DFT results

crystal, space group, system, functional, remark, surface energy per unit area [J/m²]
Nb2O6Ta, P42/mnm, "(001) face, 17.5 Å film", hybrid DFT (HSE06), doubtful: it includes the strain energy of another functional's geometry, 1.19
Ni3Au2CuSn6, P-31m, "(10-10) surface, 12.2 Å film", DFT (r2SCAN), -, 1.06
EuKNaNbO5, P4/nmm, "(100) face, 8.5 Å film", DFT-PBEsol, -, 0.75
Li2Se4SnSr, I-42m, "(100) face, 10.5 Å film", DFT (r2SCAN), -, 0.38
InSnY, P3m1, "(11-20) face, 4.6 Å film", vdW-DF-cx, doubtful: it includes the strain energy of another functional's geometry, 0.89
beryllium oxide, P63/m, "(0001) face, 6.9 Å film", hybrid DFT (HSE06), -, 1.25
Sc3RhAl3Sn2, P-62m, "(10-10) surface, 18.0 Å film", r2SCAN+D3(BJ)+SOC, -, 1.36
Cl2CsLi, P4/nmm, "(100) face, 12.1 Å film", hybrid DFT (HSE06), -, 0.18